1. Fe(acac)3 on a hydroxylated α-Al2O3(0001) slab with 15.3 nm⁻² bridging OH, adsorbed without dissociation, 0.73/nm²: r2SCAN+rVV10 shortest hydrogen bond (O-H···O, from the surface's H to the acceptor) 2.04 Å, largest change in Fe-O bond length on adsorption 0.037 Å, largest change in C-O bond length on adsorption 0.011 Å
2. tetragonal (P42/nmc) Hf0.75Zr0.25O2 with uncompensated vacancies on 6.25% of the O sites, stress-free, one quasi-random Hf24Zr8O60 cell: r2SCAN+rVV10 mean Bader charge of Hf 2.67 e, mean Bader charge of Zr 2.28 e, mean Bader charge of O -1.37 e
3. CCHC(C)CHCHCC* → CCHCHC(C)CHC* + C* on Ru(0001): RPBE//rev-vdW-DF2 activation barrier from the adsorbed reactant 0.77 eV
4. gas-phase dissociative attachment (e + HONO → OH + NO⁻), parent molecule: nitrous acid: r2SCAN-D4//ωB97X-D3(BJ) (remark: not checked against measurements) thermochemical threshold energy at 0 K 1.84 eV
5. the reaction Ir(MeCp)(cod)* + O* → Ir(cyclo[CCH2CH2CHCHCH2CH2CH])(MeCp)* + OH* on Ir(211), cod: 1,5-cyclooctadiene: optB88-vdW//rev-vdW-DF2 (remark: the same calculation in rev-vdW-DF2 missed its lab check) activation barrier from the separately adsorbed reactants 1.76 eV
6. W adatom defect in free-standing monolayer WS2 (2H phase): rev-vdW-DF2 (remark: the same atoms are lower as another defect; such values missed their lab check) transition level above valence band (+1/0) 0.43 eV, transition level below conduction band (+1/0) 1.44 eV, transition level relative to the vacuum level (+1/0) -5.50 eV, transition level above valence band (0/-1) 1.77 eV, transition level below conduction band (0/-1) 0.09 eV, transition level relative to the vacuum level (0/-1) -4.15 eV
7. clean monoclinic HfO2(-111), ordered monolayer of the thiol C6H5F9S (R-SH → RS* + H*, R = 1H,1H,2H,2H-perfluorohexyl, H* on a surface anion): r2SCAN+rVV10 on rev-vdW-DF2 geometries (remark: this kind of calculation missed its lab check; at one density or more, protons moved, so the layer isn't quite the equation's product) packing density with the lowest energy per molecule (out of 2.29 and 3.44) 2.29 molecules/nm²
8. dissociation of adsorbed BHBr into adsorbed BBr and H on W(110): rev-vdW-DF2 (remark: not checked against measurements) reaction energy (each species adsorbed separately) -0.15 eV
9. a-In-Ga-O (In:Ga = 3:1) containing an H_i defect, number of atoms: 180, sample index: 8: r2SCAN + transition-state theory (remark: a learned potential made the glass; the activation energy is too high, to judge by measurements) activation energy of the defect's diffusivity (charge +1, 100 to 400 °C) 1.45 eV, log10 of the diffusivity's Arrhenius prefactor in cm²/s (charge +1, 100 to 400 °C) -1.8
10. gaseous [Zr(NHMe)4]2: PBE0-D3(BJ) shortest Zr-N distance (centre to ligand) 2.063 Å, longest Zr-N distance (centre to ligand) 2.600 Å, intrinsic atomic orbital charge on the central Zr 1.42 e, Bader charge on the central Zr 2.47 e, distance between the two central atoms 3.228 Å
11. ring-opening step C6(ring, ad) → C6(chain, ad) on the Al-terminated Al3Ti(110) slab, chain-C6: a chain of bare carbon atoms, ring-C6: a ring of bare carbon atoms: optB88-vdW//rev-vdW-DF2 (remark: not checked against measurements; the surface itself rearranges) reaction energy (each species adsorbed separately) -0.38 eV
12. β-Ga2O3, Pt on the Ga site, Ga sublattice position coordinated by 6 O atoms, mean separation 2.00 Å, total spin magnetization 1 μB (charge state 0), 0 μB (charge state -1): HSE06 + one-dimensional multiphonon theory (remark: a lower electronic state was found; the carrier changes its orbital on the way; such values missed their lab check badly, and real capture can be far faster) direct multiphonon capture cross-section at 300 K (electron capture at charge 0) 3.8e-20 cm², direct multiphonon capture cross-section at 150 K (electron capture at charge 0) 1.9e-23 cm², direct multiphonon capture cross-section at 450 K (electron capture at charge 0) 1e-18 cm², direct multiphonon capture coefficient at 300 K (electron capture at charge 0) 8.6e-13 cm³/s, activation energy of the capture cross-section near 300 K (electron capture at charge 0) 0.24 eV